An In atom (bonded to 5 O; 3.58 Å from the defect) at interstitial H (charge -1; as a hydroxyl; nearest metals In at 2.6 Å, In at 2.6 Å, Ga at 2.8 Å, Ga at 2.9 Å and In at 2.9 Å) in amorphous ternary oxide containing indium and gallium in a mole ratio of 2 to 1 was studied in HSE06 on r2SCAN geometries (remark: such values missed their lab check, which had only other elements; a learned potential made the glass; it may ionize in a larger cell; metals trap two of the electrons, and in HSE06 such forms are almost never as stable as charge +1; includes a lasting rearrangement of the glass; the sign means little, as η is near 1), where its quadrupole coupling C_Q of ¹¹⁵In equals -108 MHz.
Within DFT-r2SCAN, an In atom (bonded to 5 O; 2.86 Å from the defect) at interstitial H (charge -1; as a hydroxyl; nearest metals Ga at 2.4 Å, In at 2.6 Å, In at 2.7 Å, In at 2.8 Å and In at 2.9 Å) in amorphous In-Ga oxide (In:Ga = 3:1) (remark: such values missed their lab check, which had only other elements; a learned potential made the glass; metals trap two of the electrons, and in HSE06 such forms are almost never as stable as charge +1; includes a lasting rearrangement of the glass) is found to have a quadrupole coupling C_Q of ¹¹⁵In of 385 MHz and a field-gradient asymmetry η of 0.65.
Within DFT-r2SCAN, an In atom (bonded to 5 O; 2.91 Å from the defect) at interstitial H (charge -1; as a hydroxyl; nearest metals In at 2.5 Å, In at 2.6 Å, In at 2.6 Å, In at 2.8 Å and In at 2.9 Å) in amorphous ternary oxide containing indium and zinc in a mole ratio of 5 to 1 (remark: such values missed their lab check, which had only other elements; a learned potential made the glass; it may ionize in a larger cell; metals trap two of the electrons, and in HSE06 such forms are almost never as stable as charge +1) is found to have a quadrupole coupling C_Q of ¹¹⁵In of 198 MHz and a field-gradient asymmetry η of 0.47.